DFT results

HSE06 run on rutile SnO2 (P42/mnm), vacancy of Sn, charge -1, spin 1/2, about C1 symmetry, nucleus: Sn with 6 O at 1.95 to 2.10 Å, 4.43 Å from the atom with the most spin (remark: the state is in doubt; the isotropic part lacks core polarization) finished: smallest-magnitude principal value of the ¹¹⁹Sn hyperfine tensor = 14.2 MHz, ¹¹⁹Sn HFC tensor principal value (second largest in magnitude) = 14.8 MHz, A(¹¹⁹Sn) principal value (largest in magnitude) = 15.3 MHz